Q: What does Boltzmann equation in r2SCAN give for Al4GeO8 (C2/m)?
A: The fractional contribution of intermode tunnelling to κph at room temperature from the phonon Boltzmann equation in r2SCAN is 1.81 %, the anisotropy factor κ_lat(max)/κ_lat(min) at room temperature from the BTE with the r2SCAN meta-GGA is 2.54, the lowest directional κL at room temperature (r2SCAN) is 16.2 W/(m·K), the mean relative phonon linewidth at room temperature (BTE, r2SCAN) is 0.83 % and the isotropic average of the lattice thermal conductivity tensor at room temperature (Boltzmann transport, r2SCAN meta-GGA) is 26.89 W/(m·K).

Task: estimate the r2SCAN+rVV10 result for tetragonal Sn2InSb (I-42d) (remark: only rough, in a semimetal).
Answer: plasma frequency anisotropy ωp,mid/ωp,max along the principal axes 0.96

Q: What does r2SCAN+rVV10 give for the (001) monoclinic diphosphorus trisulfide surface (P2/c)?
A: The surface energy per unit area is 0.14 J/m2.

Q: What does r2SCAN meta-GGA give for hexagonal CoTiB (P-62m) (non-spin-polarized)?
A: The E_f is -0.68 eV per atom.